First-principles data

[PET-OMAD-S (machine-learned potential)] monoclinic La4AgAuSn4 (Cm, No. 8): G_Hill = 21.61 GPa, Young's modulus (Voigt–Reuss–Hill average) = 58.23 GPa, Poisson's ratio (Voigt–Reuss–Hill average) = 0.347, polycrystalline P-wave velocity = 3.368 km/s, shear sound speed (polycrystalline) = 1.630 km/s, θD^el = 181.2 K
[SevenNet-0 (machine-learned potential)] orthorhombic In3BiO7 (Cmcm, No. 63): G_Hill = 46.66 GPa, Young's modulus (Voigt–Reuss–Hill average) = 127.0 GPa, Poisson's ratio (Voigt–Reuss–Hill average) = 0.360, polycrystalline P-wave velocity = 5.345 km/s, shear sound speed (polycrystalline) = 2.496 km/s, θD^el = 352.2 K
[GGA-PBEsol] monoclinic YInAl2N4 (C2/m, No. 12): G_Hill = 121.6 GPa, Young's modulus (Voigt–Reuss–Hill average) = 304.0 GPa, Poisson's ratio (Voigt–Reuss–Hill average) = 0.250, polycrystalline P-wave velocity = 7.793 km/s, shear sound speed (polycrystalline) = 4.498 km/s
[GGA-PBEsol] MgCdO2 (P4/nmm): G_Hill = 65.88 GPa, Young's modulus (Voigt–Reuss–Hill average) = 171.9 GPa, elastic constant C11 = 248.6 GPa, elastic constant C12 = 94.82 GPa, elastic constant C13 = 102.8 GPa
[MACE-MPA-0 (machine-learned potential)] cubic ReMn2Ga (Fm-3m, No. 225): G_Hill = 65.04 GPa, Young's modulus (Voigt–Reuss–Hill average) = 177.1 GPa, elastic constant C11 = 236.8 GPa, elastic constant C12 = 201.9 GPa, elastic constant C44 = 143.7 GPa, Poisson's ratio (Voigt–Reuss–Hill average) = 0.362
[MACE-MPA-0 (machine-learned potential)] monoclinic Fe3Cu5 (P2/m, No. 10): G_Hill = 50.36 GPa, Young's modulus (Voigt–Reuss–Hill average) = 134.9 GPa, highest zone-center phonon frequency of the computed cell = 240.5 cm-1, Poisson's ratio (Voigt–Reuss–Hill average) = 0.340, polycrystalline P-wave velocity = 4.983 km/s, shear sound speed (polycrystalline) = 2.456 km/s
[PET-MAD-S 1.6 (machine-learned potential)] trigonal RbCsAg2Te2 (P-3m1, No. 164): G_Hill = 14.29 GPa, Young's modulus (Voigt–Reuss–Hill average) = 36.33 GPa, elastic constant C11 = 62.69 GPa, elastic constant C12 = 27.71 GPa, elastic constant C13 = 13.18 GPa, elastic constant C33 = 28.74 GPa
[MACE-MPA-0 (machine-learned potential)] rhombohedral BaLa2PbO6 (R-3, No. 148): G_Hill = 37.30 GPa, Young's modulus (Voigt–Reuss–Hill average) = 97.04 GPa, elastic constant C11 = 171.5 GPa, elastic constant C12 = 78.92 GPa, elastic constant C13 = 34.13 GPa, elastic constant C33 = 119.6 GPa
[GGA-PBEsol] MnSnCl6 (P312) (remark: not the ground state): G_Hill = 18.70 GPa, Young's modulus (Voigt–Reuss–Hill average) = 47.94 GPa, elastic constant C11 = 57.65 GPa, elastic constant C12 = 23.76 GPa, elastic constant C13 = 25.05 GPa, elastic constant C33 = 67.91 GPa
[DFT-LDA] 1T-Sc2CCl2: G_Hill = 29.46 GPa, Young's modulus (Voigt–Reuss–Hill average) = 74.17 GPa, elastic constant C11 = 189.3 GPa, elastic constant C12 = 45.47 GPa, elastic constant C13 = 12.52 GPa
[SevenNet-l3i5 (machine-learned potential)] rhombohedral Sr2CuO2I (R-3m, No. 166): G_Hill = 18.90 GPa, Young's modulus (Voigt–Reuss–Hill average) = 49.92 GPa, elastic constant C11 = 75.62 GPa, elastic constant C12 = 35.67 GPa, elastic constant C13 = 27.70 GPa, elastic constant C33 = 84.63 GPa
[PET-OMat-S (machine-learned potential)] ZrCu4Cd (F-43m), on the lattice of ZrCu4Zn: G_Hill = 67.12 GPa, Young's modulus (Voigt–Reuss–Hill average) = 176.0 GPa, elastic constant C11 = 222.0 GPa, elastic constant C12 = 122.0 GPa, elastic constant C44 = 81.74 GPa, Poisson's ratio (Voigt–Reuss–Hill average) = 0.311
[rVV10] Cd2Pb4I11Br (Pm), on the lattice of Sr2Pb4I11Br: G_Hill = 4.76 GPa, Young's modulus (Voigt–Reuss–Hill average) = 12.53 GPa, Poisson's ratio (Voigt–Reuss–Hill average) = 0.317
[r²SCAN] tetragonal YFeC2 (P4/nmm, No. 129) (remark: doubtful): G_Hill = 88.51 GPa, Young's modulus (Voigt–Reuss–Hill average) = 219.0 GPa, elastic constant C11 = 243.3 GPa, elastic constant C12 = 147.8 GPa, elastic constant C13 = 35.99 GPa, elastic constant C33 = 324.0 GPa
[MACE-MPA-0 (machine-learned potential)] orthorhombic V2Cu3Pd3 (Fmmm, No. 69): G_Hill = 66.21 GPa, Young's modulus (Voigt–Reuss–Hill average) = 173.5 GPa, Poisson's ratio (Voigt–Reuss–Hill average) = 0.310, polycrystalline P-wave velocity = 5.135 km/s, shear sound speed (polycrystalline) = 2.693 km/s, θD^el = 372.9 K
[MACE-MPA-0 (machine-learned potential)] rhombohedral Y2Ta2Rh3 (R-3m, No. 166): G_Hill = 32.67 GPa, Young's modulus (Voigt–Reuss–Hill average) = 85.22 GPa, elastic constant C11 = 173.3 GPa, elastic constant C12 = 98.86 GPa, elastic constant C13 = 49.89 GPa, elastic constant C33 = 56.76 GPa
[PET-OMat-S (machine-learned potential)] orthorhombic RhIn2 (Fmmm, No. 69): G_Hill = 34.87 GPa, Young's modulus (Voigt–Reuss–Hill average) = 92.37 GPa, ΔE (vs. Fm-3m phase) = -17.05 meV/atom, Poisson's ratio (Voigt–Reuss–Hill average) = 0.324, polycrystalline P-wave velocity = 3.994 km/s, shear sound speed (polycrystalline) = 2.036 km/s
[PET-OMat-S (machine-learned potential)] Pt2CoPdNi4Si4 (Amm2): G_Hill = 68.40 GPa, Young's modulus (Voigt–Reuss–Hill average) = 184.2 GPa, Poisson's ratio (Voigt–Reuss–Hill average) = 0.347, polycrystalline P-wave velocity = 5.400 km/s, shear sound speed (polycrystalline) = 2.615 km/s, θD^el = 377.1 K
[PET-OMAD-S (machine-learned potential)] monoclinic Mo3Si4Ge2 (C2, No. 5): G_Hill = 123.9 GPa, Young's modulus (Voigt–Reuss–Hill average) = 306.1 GPa, Poisson's ratio (Voigt–Reuss–Hill average) = 0.235, polycrystalline P-wave velocity = 6.990 km/s, shear sound speed (polycrystalline) = 4.114 km/s, θD^el = 566.7 K
[MACE-MPA-0 (machine-learned potential)] tetragonal Fe3Co3Pd2 (P4mm, No. 99): G_Hill = 66.77 GPa, Young's modulus (Voigt–Reuss–Hill average) = 176.8 GPa, elastic constant C11 = 236.5 GPa, elastic constant C12 = 113.1 GPa, elastic constant C13 = 151.9 GPa, elastic constant C33 = 200.3 GPa
[PET-OMat-S (machine-learned potential)] tetragonal Ti3NbCo2 (P4/mmm, No. 123): G_Hill = 43.47 GPa, Young's modulus (Voigt–Reuss–Hill average) = 118.9 GPa, elastic constant C11 = 200.9 GPa, elastic constant C12 = 149.3 GPa, elastic constant C13 = 117.2 GPa, elastic constant C33 = 184.8 GPa
[MACE-MPA-0 (machine-learned potential)] monoclinic RePd6Au2 (C2/m, No. 12): G_Hill = 61.49 GPa, Young's modulus (Voigt–Reuss–Hill average) = 165.3 GPa, Poisson's ratio (Voigt–Reuss–Hill average) = 0.344, polycrystalline P-wave velocity = 4.262 km/s, shear sound speed (polycrystalline) = 2.079 km/s, θD^el = 277.1 K
[GFN1-xTB (tight binding)] rhombohedral Pb3HgTe4 (R-3m, No. 166) (remark: doubtful: the cell is unstable against strain in DFT): G_Hill = 40.56 GPa, Young's modulus (Voigt–Reuss–Hill average) = 105.5 GPa, elastic constant C11 = 140.4 GPa, elastic constant C12 = 43.83 GPa, elastic constant C13 = 77.47 GPa, elastic constant C33 = 112.8 GPa
[PET-OMat-S (machine-learned potential)] Mo2VTe4 (P-1): G_Hill = 41.64 GPa, Young's modulus (Voigt–Reuss–Hill average) = 95.27 GPa, highest zone-center phonon frequency of the computed cell = 260.7 cm-1, Poisson's ratio (Voigt–Reuss–Hill average) = 0.144, polycrystalline P-wave velocity = 3.559 km/s, shear sound speed (polycrystalline) = 2.295 km/s
[MACE-MPA-0 (machine-learned potential)] orthorhombic La2Pt2Ag (Cmmm, No. 65): G_Hill = 21.42 GPa, Young's modulus (Voigt–Reuss–Hill average) = 58.14 GPa, Poisson's ratio (Voigt–Reuss–Hill average) = 0.357, polycrystalline P-wave velocity = 3.083 km/s, shear sound speed (polycrystalline) = 1.453 km/s, θD^el = 165.6 K
[PET-OMat-S (machine-learned potential)] cubic LaB6 (lanthanum hexaboride) (Pm-3m, No. 221): G_Hill = 121.7 GPa, Young's modulus (Voigt–Reuss–Hill average) = 295.4 GPa, elastic constant C11 = 459.1 GPa, elastic constant C12 = 28.50 GPa, elastic constant C44 = 81.47 GPa, Poisson's ratio (Voigt–Reuss–Hill average) = 0.214 [experimental value: Young's modulus = 478 GPa (CaB6 type), C11 = 453.3 GPa (single crystal, 300 K, sound velocity), C12 = 18.2 GPa (single crystal, 300 K, sound velocity), C44 = 84 GPa (single crystal, 200 K, ultrasonic), Poisson's ratio = 0.2]
[MACE-MPA-0 (machine-learned potential)] Mg4CuSe5 (Immm): G_Hill = 17.62 GPa, Young's modulus (Voigt–Reuss–Hill average) = 48.29 GPa, Poisson's ratio (Voigt–Reuss–Hill average) = 0.370, polycrystalline P-wave velocity = 4.337 km/s, shear sound speed (polycrystalline) = 1.968 km/s, θD^el = 242.2 K
[PET-OMAD-S (machine-learned potential)] tetragonal ZrNbSi2As2 (P4mm, No. 99): G_Hill = 85.73 GPa, Young's modulus (Voigt–Reuss–Hill average) = 212.7 GPa, elastic constant C11 = 235.0 GPa, elastic constant C12 = 88.74 GPa, elastic constant C13 = 79.89 GPa, elastic constant C33 = 263.0 GPa
[MACE-MPA-0 (machine-learned potential)] orthorhombic Co2Zn2GaSn (Amm2, No. 38): G_Hill = 52.01 GPa, Young's modulus (Voigt–Reuss–Hill average) = 134.5 GPa, Poisson's ratio (Voigt–Reuss–Hill average) = 0.293, polycrystalline P-wave velocity = 4.861 km/s, shear sound speed (polycrystalline) = 2.631 km/s, θD^el = 346.2 K
[GGA-PBEsol] tetragonal RbIF (I4/mmm, No. 139), same cell size and shape as CsIF: G_Hill = 3.64 GPa, Young's modulus (Voigt–Reuss–Hill average) = 9.76 GPa, Poisson's ratio (Voigt–Reuss–Hill average) = 0.341, polycrystalline P-wave velocity = 1.976 km/s, shear sound speed (polycrystalline) = 0.972 km/s, θD^el = 101.0 K
[SevenNet-0 (machine-learned potential)] orthorhombic Pb2SiS4 (lead thiosilicate) (Ama2, No. 40): G_Hill = 7.47 GPa, Young's modulus (Voigt–Reuss–Hill average) = 20.17 GPa, Poisson's ratio (Voigt–Reuss–Hill average) = 0.350, polycrystalline P-wave velocity = 2.485 km/s, shear sound speed (polycrystalline) = 1.192 km/s, θD^el = 135.1 K
[SevenNet-l3i5 (machine-learned potential)] cubic Rb2LiHoF6 (Fm-3m, No. 225): G_Hill = 15.18 GPa, Young's modulus (Voigt–Reuss–Hill average) = 39.93 GPa, Poisson's ratio (Voigt–Reuss–Hill average) = 0.315, polycrystalline P-wave velocity = 3.481 km/s, shear sound speed (polycrystalline) = 1.810 km/s, θD^el = 237.5 K